First-principles data

Task: estimate the GW (G₀W₀@r2SCAN) result for NaZr2Se3Br3 in P31m, #157.
Answer: computed electronic band gap 3.56 eV

Q: What does HSE give for Cs2SiOS2 in C2/m, #12?
A: The computed electronic band gap is 4.55 eV.

Q: What does GGA-PBEsol give for Y2C in R-3m, #166?
A: The computed electronic band gap is 0.00 eV.
When it is measured, the band gap is 0 eV (metallic, no gap).

Q: What does HSE give for Ca7Mg5Te4O24 in R3, #146?
A: The computed electronic band gap is 5.02 eV.

Q: What does HSE give for LaBi(BO3)2 in P1, #1?
A: The computed electronic band gap is 4.57 eV.

Q: What does HSE give for sinhalite (MgAlBO4)?
A: The computed electronic band gap is 8.31 eV.

Task: estimate the HSE result for BiGa2Se4 in P4/nnc, #126.
Answer: computed electronic band gap 2.81 eV

Q: What does HSE give for PbFCl-type CaBrF?
A: The computed electronic band gap is 6.59 eV.

Q: What does HSE give for KTiPSe5 in C2/m, #12?
A: The computed electronic band gap is 1.64 eV.

Q: What does HSE give for Ba2Mn2CuAs3 in P63/mmc?
A: The computed electronic band gap is 0.53 eV.

Task: estimate the optB86b-vdW result for Te2Se in P3m1, #156.
Answer: computed electronic band gap 0.21 eV

Task: estimate the HSE result for Hg2Sb4O5Br4 in P2_1/c, #14.
Answer: computed electronic band gap 3.34 eV

Q: What does HSE give for RbClO4 in Pnma, #62?
A: The computed electronic band gap is 7.73 eV.

Task: estimate the r²SCAN result for La3BN3F3 in P6_3/m, #176.
Answer: computed electronic band gap 1.77 eV

Q: What does r²SCAN give for CaCo2Si2 in I4/mmm, #139?
A: The computed electronic band gap is 0.00 eV.

Task: estimate the rev-vdW-DF2 result for SrCu2O3 in Cmmm, #65.
Answer: computed electronic band gap 0.18 eV